First-principles data

harmonic transition-state theory on optB88-vdW//rev-vdW-DF2 predicts that the transfer of one hydrogen atom from Si3H8* to the surface, leaving SiH3SiHSiH3*, on NiSi(111) (Ni/Si-terminated, 2.6 preadsorbed PF3/nm²) (1.16 nm² surface supercell) (remark: the same calculation in rev-vdW-DF2 missed its lab check on clean surfaces' barriers; any barrier to entering the layer is left out) has a log10 of the reaction probability per collision from the gas (300 °C, if the layer doesn't block it) of -2.6.

DD-r²SCAN gives the (As_N–F_N) defect complex in gallium nitride (total magnetic moment 1 μB for q = +1 and 0 μB for q = 0) (remark: one charge is never the lowest (negative U); such values missed their lab check) a vertical emission energy if radiative (electron capture at charge +1) of 0.39 eV, a vertical photoionization energy (electron release from charge 0) of 2.48 eV, a vertical emission energy if radiative (hole capture at charge 0) of 1.21 eV and a vertical photoionization energy (hole release from charge +1) of 3.30 eV.

DFT-r2SCAN gives the point defect Ca_Al in Ni2Al3 in P-3m1 (lowest-energy inequivalent site) a Bader charge of Ca of 1.20 e, a magnetic moment of Ca of 0 μB, a relaxation volume of 13.6 Å³, a shortest Ca-Ni distance of 2.49 Å and a shortest Ca-Al distance of 2.87 Å.

r²SCAN on HSE06 geometries predicts that the (N_O–N_O) defect complex in monoclinic zirconia in P21/c (charge +2, spin 1, on the O site with 3 Zr at a mean 2.09 Å and the O site with 3 Zr at a mean 2.09 Å, about C1 symmetry, nucleus: N with 1 N at 1.26 Å and 2 Zr at 2.23 to 2.28 Å, part of the defect and with the most spin) (remark: the ground state is unsure; the sign means little, as η is near 1) has a quadrupole coupling eQVzz/h of ¹⁴N of 0.71 MHz.

rev-vdW-DF2//r²SCAN+rVV10 gives the reaction N-SiH2I* + NH2 → N-SiH2(NH2)* + I (ligand's substitution by a radical; following N-H* + SiH2I2 → N-SiH2I* + HI; the grafted Si is bonded to one NH of the surface) on β-Si3N4(0001) surface with 6.0 NH2/nm² and 6.0 NH/nm² (1.50 nm² surface cell) (remark: not checked against measurements; the products apart lie too high, without the free I atom's spin-orbit coupling) a reaction energy (from the separated reactants to the separated products) of -0.98 eV and a desorption energy of the gaseous product of 0.53 eV.

PBEsol on HSE06 geometries predicts that the point defect Fe_La in A-lanthanum oxide (charge +2, spin 7/2, about Cs symmetry, nucleus: La with 7 O at 2.34 to 2.72 Å, 3.41 Å from the atom with the most spin, mean of 2 alike) (remark: not a gapped ground state in this method) has a net spin on the atom (in its Voronoi cell) of 0.006 electrons.

DFT-r2SCAN gives a Zn atom (bonded to 4 O; 3.45 Å from the defect) at interstitial H (charge +1; as a hydroxyl; nearest metals Zn at 2.4 Å, Zn at 2.5 Å, Zn at 2.5 Å, Zn at 2.6 Å and Zn at 2.6 Å) in a-Ga-Zn-O (cation ratio Ga:Zn = 1:5) (remark: such values missed their lab check; a learned potential made the glass) a quadrupole coupling C_Q of ⁶⁷Zn of 30.1 MHz and a field-gradient asymmetry η of 0.36.

DFT-r2SCAN predicts that a Ga atom (bonded to 5 O; 3.05 Å from the defect) at interstitial H (charge -1; as H on metal; nearest metals Ga at 1.6 Å, In at 2.1 Å, Ga at 3.0 Å, Ga at 3.0 Å and Ga at 3.3 Å) in a-In-Ga-O (cation ratio In:Ga = 1:5) (remark: such values missed their lab check; a learned potential made the glass; usually not the lowest form at this charge) has a quadrupole coupling C_Q of ⁷¹Ga of 23.2 MHz and a field-gradient asymmetry η of 0.69.

rev-vdW-DF2 predicts that Ti(CH3)Cl2* → Ti(CH3)Cl* + Cl* on N/Ti-terminated TiN(100) has a Ti-Cl distance in the transition state (breaking bond) of 3.50 Å, a magnitude of the transition state's imaginary frequency (rigid slab) of 60 cm-1, a net Bader charge on the adsorbate in the transition state of -0.64 e and a zero-point correction to the forward barrier of -0.03 eV.

DD-PBE0 on HSE06 geometries predicts that the (As_Si–Be_Si) defect complex in 4H-silicon carbide in P63mc (4H polytype, charge 0, spin 1/2, on the hexagonal site of Si and the quasi-cubic site of Si, about C1 symmetry, nucleus: Si with 4 C at 1.86 to 1.90 Å, 1.86 Å from the atom with the most spin, the 2nd highest in isotropic coupling's size of 3 such) (remark: the isotropic part lacks core polarization) has an isotropic ²⁹Si hyperfine coupling a of 23.3 MHz and an axial ²⁹Si hyperfine coupling b (A∥ = a + 2b) of 0.67 MHz.

DFT-r2SCAN predicts that a near-interface Ge dangling-bond defect backed by one Ge and two Si at SiO2 on relaxed Si0.5Ge0.5(001) (0.9 Å into the Si0.5Ge0.5 from interface 1, total charge 0, reaction: Ge• + HF → Ge-F + H) (remark: one path at one site in one model; not checked against measurements) has a reaction energy from separated reactants to separated products of 0.98 eV.

TASK on r²SCAN geometries gives cubic SiC (3C, F-43m) with 3.12% of the silicon atoms replaced by oxygen (1.5×10²¹ cm⁻³) (ordered neutral dopants, lattice constants fixed at pristine r2SCAN values, dopant site symmetry mm2, SOC neglected) (remark: not checked against measurements) a calculated mean energy of the minority-spin impurity band in the gap (above the valence band edge) of 1.85 eV, a calculated bottom of the minority-spin impurity band in the gap (above the valence band edge) of 1.58 eV, a calculated top of the minority-spin impurity band in the gap (above the valence band edge) of 1.98 eV, a filling of the minority-spin impurity band in the gap of 0.0 %, a share on O of the minority-spin impurity band in the gap of 9 % and a share on O's neighbors of the minority-spin impurity band in the gap of 45 %.